First-principles data

Crystal & Symmetry & Theory & C$_{44}$ [GPa] & Voigt-Reuss-Hill Poisson ratio ν$_{VRH}$ & v$_{L}$ (polycrystal) [km/s] & Polycrystalline transverse sound velocity [km/s] & θ$_{D}$ from the mean sound velocity [K] \\
\hline
Mg$_{2}$GePbP$_{4}$ & I-4, No. 82 & SevenNet-0 (machine-learned potential) & 19.47 & 0.356 & 4.363 & 2.060 & 235.5 \\